DFT results

With MS-B86bl, we obtain for Sb substituting for Sn (site 1 of 2) in GdRu4Sn6 [I-42m] (8.33% Sb) a density of states N(E) averaged over approximately EF ± 0.4 eV of 0.482 states/eV per atom, a degree of spin polarisation around EF of -1.94 %, a total spin moment ms of the cell of 14.17 Bohr magnetons and a largest single-site spin moment (m_max) of 6.868 Bohr magnetons. Calculations on rhombohedral La2Rh3Zn [R-3m, #166] with GGA-PBEsol yield a density of states N(E) averaged over approximately EF ± 0.4 eV of 0.490 states/eV per atom. Calculations on monoclinic yttrium dicarbide (YC2) [C2/m, #12] with DFT-LDA yield a density of states N(E) averaged over approximately EF ± 0.4 eV of 0.139 states/eV per atom. With HISS, we obtain for a Vac_Mo^{0} center (site 2 of 2) in tetragonal Ir2Mo5Nb [P-4m2, #115] (supercell size: 32 atoms) a density of states N(E) averaged over approximately EF ± 0.4 eV of 0.744 states/eV per atom. With r²SCAN-L, we obtain for a Vac_Al^{0} center (site 2 of 6) in orthorhombic Al6NiRu3 [Amm2, #38] (supercell size: 30 atoms) (remark: doubtful: the average over energy may be far from the value at the Fermi level itself, and can even change the other way) a density of states N(E) averaged over approximately EF ± 0.4 eV of 0.370 states/eV per atom. Calculations on a Re_Mn center in monoclinic Fe4Mn2Ni5Pd [P2/m, #10] (1 in every 4 substituted) with HSE12s yield a density of states N(E) averaged over approximately EF ± 0.4 eV of 0.301 states/eV per atom, a degree of spin polarisation around EF of -21.92 %, a total spin moment ms of the cell of 48.09 Bohr magnetons and a largest single-site spin moment (m_max) of 4.091 Bohr magnetons. With AM05, we obtain for monoclinic Ag5Cu3 [Cm, #8] a density of states N(E) averaged over approximately EF ± 0.4 eV of 0.284 states/eV per atom. Calculations on an In_Sn center in tetragonal Ni2PdSn [P4/mmm, #123] (dopant: In, 25%) with LDA (VWN) yield a density of states N(E) averaged over approximately EF ± 0.4 eV of 0.954 states/eV per atom. Calculations on orthorhombic Ag2MgSe4Te [Imma, #74] with v2-sregTM yield a density of states N(E) averaged over approximately EF ± 0.4 eV of 0.309 states/eV per atom. Calculations on Sn2PbSi3C4Ge2 [P1] with MS2 yield a density of states N(E) averaged over approximately EF ± 0.4 eV of 0.184 states/eV per atom. Calculations on tetragonal Au2Ir6TaY7 [I4mm, #107] (two solute atoms near each other) with MS-PBEl yield a density of states N(E) averaged over approximately EF ± 0.4 eV of 0.559 states/eV per atom. Calculations on triclinic Cl8NW2 [P-1, #2] with r²SCAN+rVV10 yield a density of states N(E) averaged over approximately EF ± 0.4 eV of 0.494 states/eV per atom. Calculations on orthorhombic CaIrSr2 [Pnma, #62] with r2SCAN meta-GGA yield a density of states N(E) averaged over approximately EF ± 0.4 eV of 0.519 states/eV per atom. Calculations on a Vac_Zn^{0} center in hexagonal Mg4Zn3 [P6/mmm, #191] (supercell size: 42 atoms) with HSE06 hybrid DFT yield a density of states N(E) averaged over approximately EF ± 0.4 eV of 0.289 states/eV per atom. Calculations on a Vac_Ag^{0} center in trigonal AgF6Pt [P-31c, #163] (supercell size: 48 atoms) with r2SCAN meta-GGA yield a density of states N(E) averaged over approximately EF ± 0.4 eV of 0.764 states/eV per atom. With OFR2, we obtain for a La_Y center in rhombohedral N2TaY [R-3m, #166] (1 in every 7 substituted) a density of states N(E) averaged over approximately EF ± 0.4 eV of 0.340 states/eV per atom.